Calculations on PuSrNa₂F₈ in I-4m2 with r2SCAN+U yield a Pu 6d orbital occupancy per atom of 1.1, a barycentre of the filled part of the Pu 6d band referenced to the valence band edge E_v of -3.56 eV, a Pu 5f orbital occupancy per atom of 4.6, a barycentre of the filled part of the Pu 5f band referenced to the valence band edge E_v of -1.08 eV, a F 2p orbital occupancy per atom of 5.6 and a barycentre of the filled part of the F 2p band referenced to the valence band edge E_v of -2.52 eV.
Calculations on Rh₈LaSr₃ in R3m with r2SCAN meta-GGA yield a ΔH_f of -0.39 eV/atom.